Computed values

Calculations on monoclinic AgBiSn2Te4 (P2/m) with r2SCAN+rVV10 yield a nearest-neighbour Ag–Te distance of 3.01 Å, a nearest-neighbour Sn–Te distance of 3.09 Å and a nearest-neighbour Bi–Te distance of 3.12 Å.

With DFT-r2SCAN, we obtain for tetragonal Sr2Pd3PtZn4 (P-4m2) an ε″ (interband, 0.5 eV) of 83, an ε″ (interband, 0.75 eV) of 65, an ε″ (interband, 1 eV) of 48, an ε″ (interband, 1.25 eV) of 34, an ε″ (interband, 1.5 eV) of 25 and an ε″ (interband, 2 eV) of 13.